DFT results

r2SCAN meta-GGA run on orthorhombic HfIrZn (010) (Cmcm, orthorhombic) finished: E_vac − E_F = 4.28 eV
r2SCAN meta-GGA run on tetragonal Ti2Cu (I4/mmm, tetragonal) finished: ρ = 5.80 g cm⁻³, decomposition energy ΔE_d (compound minus competing phases) = -21 meV/atom, E_coh per atom = 4.54 eV per atom, N(E_F) = 0.45 per eV per atom